{"formula": "IrMnTi₂", "sg": "P4/mmm, No. 123", "xc": "r2SCAN", "field gradient Vzz (Ti) [×10²¹ V/m²]": 0.15, "field gradient's asymmetry (Ti)": 0.34, "quadrupole coupling size (Ti) [MHz]": 0.896, "highest NQR line (Ti) [MHz]": 0.190, "field gradient Vzz (Mn) [×10²¹ V/m²]": -3.83, "field gradient's asymmetry (Mn)": 0.00}
{"formula": "La2AgIn3", "sg": "Cm", "xc": "r2SCAN", "field gradient Vzz (Ag) [×10²¹ V/m²]": 3.74, "field gradient's asymmetry (Ag)": 0.62}
{"formula": "AlPt₅", "sg": "C2/m, No. 12", "xc": "r2SCAN", "field gradient Vzz (Al) [×10²¹ V/m²]": -1.47, "field gradient's asymmetry (Al)": 0.15, "quadrupole coupling size (Al) [MHz]": 5.19, "highest NQR line (Al) [MHz]": 1.55}
{"formula": "U2O2Cl5", "sg": "Cmmm", "xc": "r²SCAN+U", "field gradient Vzz (O) [×10²¹ V/m²]": 2.65, "field gradient's asymmetry (O)": 0.03, "quadrupole coupling size (O) [MHz]": 1.64, "highest NQR line (O) [MHz]": 0.492}
{"formula": "Ga₂TeSe₂", "sg": "I4₁md, No. 109", "xc": "r²SCAN+rVV10", "field gradient Vzz (Se) [×10²¹ V/m²]": -10.1, "field gradient's asymmetry (Se)": 0.06}
{"formula": "Ti₂Ba₂O₅", "sg": "P4/mmm, No. 123", "xc": "r²SCAN+U", "field gradient Vzz (Ti) [×10²¹ V/m²]": 3.86, "field gradient's asymmetry (Ti)": 0.00, "quadrupole coupling size (Ti) [MHz]": 23.0, "highest NQR line (Ti) [MHz]": 4.94}
{"formula": "Ag₂Mg", "sg": "Cmcm, No. 63", "xc": "r2SCAN", "field gradient Vzz (Mg) [×10²¹ V/m²]": 0.08, "field gradient's asymmetry (Mg)": 0.10, "quadrupole coupling size (Mg) [MHz]": 0.372, "highest NQR line (Mg) [MHz]": 0.111, "field gradient Vzz (Ag) [×10²¹ V/m²]": -0.84, "field gradient's asymmetry (Ag)": 0.94}
{"formula": "RhCoTi₆", "sg": "I4/mmm, No. 139", "xc": "r2SCAN", "field gradient Vzz (Co) [×10²¹ V/m²]": -3.20, "field gradient's asymmetry (Co)": 0.00, "quadrupole coupling size (Co) [MHz]": 32.5, "highest NQR line (Co) [MHz]": 6.97, "field gradient Vzz (Rh) [×10²¹ V/m²]": -1.23, "field gradient's asymmetry (Rh)": 0.00}